{"compound": "Hf4Ni3As8", "space_group": "P-4m2, tetragonal", "method": "GGA-PBE", "energy of formation [eV/atom]": -0.67}
{"compound": "ScIn2AlO6", "space_group": "R3", "system": "-1% uniaxial strain along [0001]", "method": "MACE-MPA-0 (machine-learned potential)", "volume [Å³/atom]": 11.5}
{"compound": "ordered MnS0.5Te0.5", "space_group": "R-3m, rhombohedral", "system": "+2.4% [0001] uniaxial strain", "method": "GGA-PBE", "remark": "doubtful", "density of states within about 0.2 eV of the Fermi level [states/eV per atom]": 0.252}
{"compound": "Ba3Al2HfO8", "space_group": "Cm, monoclinic", "method": "GGA-PBE", "remark": "doubtful: it includes the strain energy of another functional's geometry", "energy of formation [eV/atom]": -2.83}